First-principles data

Formula; Space group; Theory; Density [g/cm³]; Mean distance to the nearest neighbour [Å]; Lattice constant a [Å]; Lattice constant b [Å]; Lattice constant c [Å]; Β of the conventional cell [°]
LaRuPbSi; No. 11; r2SCAN; 8.788; 2.641; 4.557; 4.415; 9.104; 101.3